Computed values

* rhombohedral Cr2 Cu1 In1 Se6 (space group R3, #146): SevenNet-0 (machine-learned potential) (remark: doubtful: it relaxed to a cell whose proportions differ from the given one's by over 8%) lowest optical phonon at the zone centre (negative if imaginary) 37.63 cm⁻¹
* CuPt-ordered InP₀.₅As₀.₅ (space group R3m, #160), -0.5% uniaxial strain parallel to [0001]: PBE+D3(BJ) volume 27.2 Å³/atom
* alpha-cristobalite GeO2 (space group P41212): DFT-PBE formation energy -1.61 eV/atom; vs lab value: GeO2 (hexagonal, P3121): formation enthalpy = -132.6 kcal/mol
* tetragonal potassium hexachlorostannate (space group P4/mnc, #128): PBE+D3 (remark: doubtful: it includes the strain energy of another functional's geometry) energy relative to the Fm-3m structure 3.32 meV/atom
* tetragonal Ca2 O6 Sc1 V1 (space group I4/m, #87): DFT-PBE calculated band gap 1.63 eV
* MgF2 (space group Imma), started as Imma: DFT-PBE density 1.852 g/cm³, mean distance to the nearest neighbour 1.923 Å, lattice constant a 3.905 Å, lattice constant b 6.386 Å, lattice constant c 8.961 Å, shortest distance from Mg to another atom 1.882 Å; vs lab value: MgF2 (sellaite, P42/mnm): density = 3.15 g/cm³ (given as specific gravity)
* In6 S1 Se5, free-standing 2D crystal, uniaxial ε = +2% along the shortest lattice translation: DFT-HSE06 electron affinity 4.29 eV
* trigonal Mg1 S2 Se2 Zn3 (space group P3m1, #156), +1% uniaxial strain parallel to [1-100]: DFT-PBEsol calculated smallest direct gap 1.444 eV
* trigonal Al1 B1 N2 (space group P3m1, #156): BLYP calculated smallest direct gap 5.247 eV
* tetragonal Fe3 Mn1 (space group P4/mmm, #123), -1% (110) biaxial strain: rSCAN calculated band gap 0.00 eV
* hexagonal C2 Mg1 Sc2 (space group P-6m2, #187), +1% (0001) biaxial strain, out-of-plane dimension fixed: revTPSS energy relative to the unstrained cell 1.833 meV/atom, mean in-plane stress, positive in tension 2.373 GPa
* hexagonal C1 Hg2 Na2 Se1 (space group P-6m2, #187): DFT (LDA) lattice constant a 4.312 Å, lattice constant c 7.756 Å, density 7.156 g/cm³, mean distance to the nearest neighbour 2.645 Å
* Cu2SnPAs (space group P4mm): PET-OMat-S (machine-learned potential) (remark: without LO-TO splitting) highest zone-center phonon frequency 218 cm-1
* monoclinic Al1 N5 Sc2 Y2 (space group C2/m, #12): DFT-r2SCAN volume 12.2 Å³/atom
* FeSi-type osmium monosilicide: SevenNet-l3i5 (machine-learned potential) shear modulus (Hill average) 61.97 GPa, Young's modulus (Hill average) 162.7 GPa, elastic constant C11 185.9 GPa, elastic constant C12 124.5 GPa, elastic constant C44 98.80 GPa, Poisson's ratio (Hill average) 0.313
* hexagonal vanadium nitride (space group P6₃/mmc, #194), +1% (0001) biaxial strain: DFT-PBEsol (remark: without LO-TO splitting) highest zone-center phonon frequency 714 cm-1